Task: estimate the PBEsol on r²SCAN+rVV10 geometries result for a substrate-free cubic CeO2 film (Fm-3m fluorite phase, (111) orientation, 6 cation layers) (1×2 cell, bare, 2 La_Ce + 1 V_O per 102 Å² cell, dopants in the second cation layer) (remark: the same calculation in r2SCAN+rVV10 missed its lab check).
Answer: segregation energy from the film's middle (negative if favorable) -0.187 eV per La

Task: estimate the one-shot HSE06 on r²SCAN+rVV10 orbitals and geometries result for a free-standing (111) film of 6 cation layers cut from polar orthorhombic (Pca21) HfO2 (polar axis c, 1×2 cell, with 2 × (OH⁻ added on the positive face and H⁺ added on the negative face), doped with 2 La for Hf and 1 O vacancy per 90 Å² cell, dopants in the outermost cation layer at the polarization's positive face) (remark: the same calculation in r2SCAN+rVV10 missed its lab check).
Answer: segregation energy from the film's middle (negative if favorable) -2.375 eV per La

Q: What does r²SCAN on r²SCAN+rVV10 geometries give for a free-standing (001) slab of polar orthorhombic (Pca21) ZrO2 with 6 cation layers (c-axis polar slab, 1×2 periodicity, 2 × (OH⁻ on the positive, H⁺ on the negative face), 1 La_Zr plus 1 H_i per 53 Å² cell, dopants in the top cation layer of the P+ surface) (remark: the same calculation in r2SCAN+rVV10 missed its lab check; includes a rearrangement of a face with the dopants in the middle)?
A: The segregation energy from the film's middle (negative if favorable) is -1.617 eV per La.

Task: estimate the one-shot HSE06 on r²SCAN+rVV10 orbitals and geometries result for a freestanding (0001)-oriented film of wurtzite AlN (P63mc, 7 cation layers thick) (2×2 cell, 3 OH⁻ on the positive face and 3 H⁺ on the negative face, 1 La substituting Al per 33 Å² cell, dopants in the outermost cation layer of the negative face) (remark: the same calculation in r2SCAN+rVV10 missed its lab check; includes a lasting rearrangement of the host).
Answer: segregation energy from the film's middle (negative if favorable) -2.182 eV per La

Q: What does r²SCAN on r²SCAN+rVV10 geometries give for an isolated slab with 6 metal-atom layers built from bulk P21/c Hf0.5Zr0.5O2 in the (-111) orientation (Hf and Zr in alternate planes, with 2 H2O taken up on each face, doped with 1 La for Hf and 1 interstitial H per 44 Å² cell, dopants in the second cation layer at the face with the higher vacuum level before doping) (remark: the same calculation in r2SCAN+rVV10 missed its lab check)?
A: The segregation energy from the film's middle (negative if favorable) is -0.038 eV per La.